Simulation summary

| Compound | Method | Remark | Result |
|---|---|---|---|
| Pnma GeS(100)/Pbcn AlTaO4(001) heterojunction | r²SCAN+rVV10 with HSE06 band edges | - | valence band offset Ev(film) − Ev(substrate) 3.83 eV; conduction band offset Ec(film) − Ec(substrate) 0.54 eV |
| P63/mmc BN(0001) on P-3c1 Mg4Nb2O9(0001) | r²SCAN+rVV10 with HSE06 band edges | - | valence band offset Ev(film) − Ev(substrate) -1.04 eV; conduction band offset Ec(film) − Ec(substrate) -0.77 eV |
| P-4m2 AlInP2(112) [zincblende (110)]/P-4m2 InGaAs2(112) [zincblende (110)] heterojunction | r²SCAN+rVV10 | not checked against measurements | valence band offset Ev(film) − Ev(substrate) -0.74 eV; conduction band offset Ec(film) − Ec(substrate) 0.83 eV |
| F-43m CdS(110)/F-43m ZnTe(110) heterojunction | r²SCAN+rVV10 with dielectric-dependent hybrid r²SCAN band edges | - | valence band offset Ev(film) − Ev(substrate) -1.44 eV |